3C-SiC (F-43m), vacancy of Si, 3C polytype, charge -1, spin 3/2, about Td symmetry by DD-PBE0 on HSE06 geometries → integrated spin density summed over all C sites 2.84 electrons, integrated spin density summed over all Si sites 0.16 electrons
α-quartz SiO2, pair made of Ge on the Si site and C on the O site, q = 0, S = 1, approximate C1 symmetry by r²SCAN on HSE06 geometries → integrated spin density summed over all C sites 1.73 electrons, integrated spin density summed over all Ge sites 0.03 electrons, integrated spin density summed over all O sites 0.21 electrons, integrated spin density summed over all Si sites 0.04 electrons